Calculated properties

r2SCAN on HSE06 geometries run on monoclinic HfO2 in P21/c, complex of a Ta substitutional on Hf and a La substitutional on Hf, charge +1, spin 1/2, about C1 symmetry, nucleus: Hf with 7 O at 2.00 to 2.42 Å, 2.09 Å from the atom with the most spin finished: Voronoi spin population of the atom = -0.012 electrons
DD-PBE0 on HSE06 geometries run on 4H-SiC, Re substitutional on Si, 4H polytype, charge +2, spin 1/2, on the quasi-cubic site of Si, about C1 symmetry, nucleus: Si with 4 C at 1.87 to 1.92 Å, 3.17 Å from the atom with the most spin finished: Voronoi spin population of the atom = 0.025 electrons
DD-PBE0 on HSE06 geometries run on monoclinic ZrO2 in P21/c, complex of a Ta substitutional on Zr and an Al substitutional on Zr, charge +1, spin 1/2, about C1 symmetry, nucleus: Ta with 7 O at 1.95 to 2.26 Å, part of the defect, 4.04 Å from the atom with the most spin (remark: a lower, rearranged state exists) finished: Voronoi spin population of the atom = 0.000 electrons
HSE06 run on ordered Hf0.5Zr0.5O2 in Pc, complex of an Y substitutional on Zr and an Y substitutional on Zr, polar orthorhombic phase, Hf and Zr in alternate (001) planes, charge -1, spin 1/2, about C1 symmetry, nucleus: Y with 7 O at 2.16 to 2.35 Å, part of the defect, 4.43 Å from the atom with the most spin (remark: this charge is never the stable one) finished: Voronoi spin population of the atom = 0.000 electrons
HSE06 run on alpha-Al2O3, Cr substitutional on Al, charge +1, spin 1, about C1 symmetry, nucleus: Al with 6 O at 1.83 to 2.01 Å, 2.83 Å from the atom with the most spin, mean of 2 alike finished: Voronoi spin population of the atom = 0.002 electrons, site-projected net spin of s character (PAW sphere) = 0.001 electrons
HSE06 run on c-BN, complex of a Si substitutional on B and a C substitutional on N, charge +1, spin 1/2, about C3v symmetry, nucleus: Si with 3 N at 1.69 Å and 1 C at 1.74 Å, part of the defect, 1.74 Å from the atom with the most spin (remark: probably depends on the cell's size) finished: Voronoi spin population of the atom = 0.062 electrons, site-projected net spin of s character (PAW sphere) = 0.009 electrons, l = 1 component of the spin population in the atom's PAW sphere = 0.049 electrons, d contribution to the site's PAW-sphere spin magnetisation = 0.016 electrons
r2SCAN on HSE06 geometries run on c-Si, complex of an O interstitial defect and a substitutional Te dopant, charge +1, spin 1/2, about Cs symmetry, nucleus: Si with 4 Si at 2.35 to 2.36 Å, 5.75 Å from the atom with the most spin, mean of 2 alike, the lower in isotropic coupling's size of 2 such (remark: probably depends on the cell's size) finished: Voronoi spin population of the atom = 0.009 electrons
PBEsol on HSE06 geometries run on wurtzite GaN in P63mc, Fe on Ga's site next to Si on Ga's site, charge +1, spin 5/2, about C1 symmetry, nucleus: Si with 4 N at 1.77 to 1.79 Å, part of the defect, 3.18 Å from the atom with the most spin finished: Voronoi spin population of the atom = 0.015 electrons
HSE06 run on HfSiO4 in I41/amd, F on O's site next to a vacancy of Hf, charge 0, spin 1/2, about C1 symmetry, nucleus: Si with 4 O at 1.60 to 1.69 Å, 1.69 Å from the atom with the most spin (remark: this charge is never the stable one) finished: Voronoi spin population of the atom = -0.005 electrons, site-projected net spin of s character (PAW sphere) = -0.004 electrons, l = 1 component of the spin population in the atom's PAW sphere = -0.009 electrons, d contribution to the site's PAW-sphere spin magnetisation = 0.002 electrons
PBEsol on HSE06 geometries run on monoclinic Ga2O3, complex of a Sn substitutional on Ga and a Fe substitutional on Ga, charge +1, spin 5/2, on the Ga site with 6 O at a mean 2.00 Å and the Ga site with 6 O at a mean 2.00 Å, about C1 symmetry, nucleus: Fe with 6 O at 1.93 to 2.18 Å, part of the defect and with the most spin finished: Voronoi spin population of the atom = 4.046 electrons
HSE06 run on zinc-blende GaP in F-43m, complex of a Si substitutional on Ga and an O substitutional on P, charge -1, spin 1/2, about C1 symmetry, nucleus: Si with 1 O at 1.60 Å and 3 P at 2.26 to 2.36 Å, part of the defect, 3.74 Å from the atom with the most spin (remark: this charge is never the stable one) finished: Voronoi spin population of the atom = 0.005 electrons, d contribution to the site's PAW-sphere spin magnetisation = 0.001 electrons
r2SCAN on HSE06 geometries run on zinc-blende GaAs in F-43m, complex of a vacancy on the Ga sublattice and a Te substitutional on As, charge -1, spin 1/2, about Cs symmetry, nucleus: As with 3 Ga at 2.45 Å, with the most spin (remark: sensitive to the k-mesh) finished: Voronoi spin population of the atom = 0.406 electrons